Simulation summary

rSCAN run on NaCl-type CdS, started as Pmmn (remark: doubtful: it includes the strain energy of another functional's geometry) finished: total energy per atom referenced to the zinc-blende (B3) structure = 90.20 meV atom⁻¹
LDA (VWN) run on GaAs (space group P6_3/mmc, hexagonal) (remark: doubtful: it includes the strain energy of another functional's geometry) finished: total energy per atom referenced to the zinc-blende (B3) structure = 297.9 meV atom⁻¹
r2SCAN meta-GGA run on ZnTe (space group P6_422, hexagonal) finished: total energy per atom referenced to the zinc-blende (B3) structure = 164.7 meV atom⁻¹
LDA (VWN) run on ordered Si0.5Ge0.5 (space group P6_3/mmc, hexagonal) (remark: doubtful: it includes the strain energy of another functional's geometry) finished: total energy per atom referenced to the zinc-blende (B3) structure = 274.3 meV atom⁻¹
PET-OMat-S (machine-learned potential) run on AlN (space group Fm-3m, cubic) finished: total energy per atom referenced to the zinc-blende (B3) structure = 156.6 meV atom⁻¹
PET-OMAD-S+D3(BJ) (machine-learned potential) run on NaCl-type BeS finished: total energy per atom referenced to the zinc-blende (B3) structure = 459.0 meV atom⁻¹
GFN1-xTB (tight binding) run on wurtzite AlP (space group P63mc) finished: total energy per atom referenced to the zinc-blende (B3) structure = 4.73 meV atom⁻¹
r2SCAN+D3(BJ) run on NiAs-type MgSe finished: total energy per atom referenced to the zinc-blende (B3) structure = -20.24 meV atom⁻¹